When rhombohedral MoPt3 (R-3m) is calculated with PBEsol, the Debye temperature from elastic wave velocities is 299.3 K.